| crystal | symmetry | case | method | total mass fraction releasable as BF₃ [%] |
|---|---|---|---|---|
| Sn2(BF4)F3 | C2/m | species: BF3, start: crystal | r2SCAN+rVV10 | 17.8 |